atomic F adlayer on Ni(111) (supercell area of 0.85 nm²) was studied in rev-vdW-DF2 (remark: not checked against measurements), where its mean formation energy per adsorbate (1.2 per nm², against F2(g)) equals -2.94 eV, its mean formation energy per adsorbate (4.7 per nm², against F2(g)) equals -2.92 eV, its mean formation energy per adsorbate (7.1 per nm², against F2(g)) equals -2.85 eV, its mean formation energy per adsorbate (9.4 per nm², against F2(g)) equals -2.78 eV, its mean formation energy per adsorbate (11.8 per nm², against F2(g)) equals -2.67 eV and its mean formation energy per adsorbate (14.2 per nm², against F2(g)) equals -2.55 eV.
Within optB88-vdW//rev-vdW-DF2, N(CH₃)₂/θ-CuAl₂(001), Al-terminated surface (supercell area of 1.46 nm²) (remark: not checked against measurements; the surface itself rearranges) is found to have a mean formation energy per adsorbate (4.8 per nm², against CH4(g), NH3(g) and H2(g)) of 0.91 eV and a mean formation energy per adsorbate (5.5 per nm², against CH4(g), NH3(g) and H2(g)) of 1.03 eV.
Within rev-vdW-DF2, an adlayer of atomic P on Al/Co-terminated CoAl(110) (0.91 nm² cell) (remark: not checked against measurements) is found to have a mean formation energy per adsorbate (13.2 per nm², against PH3(g) and H2(g)) of -1.03 eV, a mean formation energy per adsorbate (15.4 per nm², against PH3(g) and H2(g)) of -0.91 eV and a mean formation energy per adsorbate (17.6 per nm², against PH3(g) and H2(g)) of -0.83 eV.
an adlayer of BH on Cu(111) (0.9 nm² cell) was studied in rev-vdW-DF2 (remark: at best metastable in rev-vdW-DF2), where its mean formation energy per adsorbate (17.7 per nm², against BH3(g) and H2(g)) equals -1.00 eV and its mean formation energy per adsorbate (22.2 per nm², against BH3(g) and H2(g)) equals -0.82 eV.
a NH overlayer on the Si-terminated (011) face of PtSi (b < a < c axis setting) (supercell area of 1.58 nm²) was studied in RPBE//rev-vdW-DF2 (remark: not checked against measurements; the surface itself rearranges; lies above a mixture of thinner and denser layers in rev-vdW-DF2), where its mean formation energy per adsorbate (5.1 per nm², against NH3(g) and H2(g)) equals 0.66 eV and its mean formation energy per adsorbate (10.8 per nm², against NH3(g) and H2(g)) equals 0.92 eV.
an adlayer of tmm on Ru(0001) (1.02 nm² cell, tmm: trimethylenemethane) was studied in optB88-vdW//rev-vdW-DF2 (remark: a forced packing, past saturation), where its mean formation energy per adsorbate (5.9 per nm², against CH4(g) and H2(g)) equals 4.45 eV.
Within RPBE//rev-vdW-DF2, Br adatoms on the Al-terminated (110) surface of γ-TiAl (supercell area of 1.37 nm²) (remark: not checked against measurements) is found to have a mean formation energy per adsorbate (0.7 per nm², against Br2(g)) of -1.61 eV and a mean formation energy per adsorbate (2.9 per nm², against Br2(g)) of -1.59 eV.
Within rev-vdW-DF2, CoSi(100) (Co/Si termination) with a cyclopentadienyl adlayer (supercell area of 1.56 nm²) (remark: not checked against measurements; lies above a mixture of thinner and denser layers in rev-vdW-DF2) is found to have a mean formation energy per adsorbate (3.2 per nm², against CH4(g) and H2(g)) of 5.19 eV.